DFT results

The (100) surface of CoPtCu (I4mm) (4.0 Å film) was studied in DFT (LDA) (remark: doubtful: it includes the strain energy of another functional's geometry), where its γ_surf equals 2.48 J m⁻².
Within SevenNet-0 (machine-learned potential), the (010) monoclinic Y₆GeTe₃Se₂ surface (C2/m) (slab thickness = 18.6 Å) is found to have a γ_surf of 0.59 J m⁻².